DFT results

Calculations on BiInF6 [R-3, No. 148] with DFT-PBEsol (remark: doubtful: it relaxed to a cell whose proportions differ from the given one's by over 8%) yield a heat of formation of -2.43 eV atom⁻¹. Calculations on BaHfP2 [R-3m] with hybrid DFT (HSE06) yield a calculated electronic band gap of 0.00 eV. With DFT (r2SCAN), we obtain for CuIn2PSe2 [I-4m2, No. 119] a cell length a of 4.149 Å, a c-axis length of 17.42 Å, a mass density of 5.341 g/cc and a mean nearest-neighbour (NN) spacing of 2.489 Å. With SG4, we obtain for Ga2Sn4BiAs [P1, No. 1] (remark: doubtful: it includes the strain energy of another functional's geometry) a heat of formation of 0.06 eV atom⁻¹. Calculations on BiTlF6 [Fm-3m, No. 225] (+2.4% uniaxial strain along [001]) with HLE17 (remark: doubtful) yield a direction-averaged hole mass mh (harmonic mean) of 0.930 m_0. With DFT (r2SCAN), we obtain for Mn3Ni2IrSi6 [C2/m, No. 12] a heat of formation of -0.27 eV atom⁻¹. With SevenNet-0 (machine-learned potential), we obtain for FeNi5 [P-62m, No. 189] a heat of formation of -0.03 eV atom⁻¹. Calculations on HfTiMo2Si4 [Pmm2, No. 25] (at 4.5 GPa) with DFT-PBEsol yield a DOS within ~0.2 eV of EF of 0.418 states/eV per atom.